Calculated properties

Compound & Case & Theory & Remark & Average bond length at the Mg sites [Å] & d_min of Mg bonds [Å] & Effective number of neighbours coordinating magnesium & Largest Mg displacement magnitude u_max from ideal positions [Å] & Average bond length at the Li sites [Å] & d_min of Li bonds [Å] \\
\hline
rock-salt MgO with 1 Li for Mg and 1 F for O in 16 formula units & lowest arrangement found, stress-free, space group I4mm & r²SCAN+rVV10 & not checked against measurements & 2.089 & 1.989 & 6 & 0.08 & 2.112 & 1.976 \\